Calculated properties

According to MS0, monoclinic Hf6MoSi4V (C2/m, No. 12) has a mixing enthalpy with respect to Cmmm Hf3MoSi2 and Cmmm Hf3VSi2 of 2.807 meV per atom.